Calculations on zirconium monoboride (space group R-3m) with DFT-r2SCAN yield a spin polarization of the current (negative for minority spin) of 0.00 %, a smallest principal plasma frequency of 2.05 eV, an intraband plasma frequency maximised over crystal directions of 4.33 eV, an electron mean free path–resistivity product λρ_0 of 18.3 10⁻¹⁶ Ω m², a best-axis ρλ product of 13.8 10⁻¹⁶ Ω m² and a product of bulk resistivity and mean free path along the least favourable axis of 54.9 10⁻¹⁶ Ω m².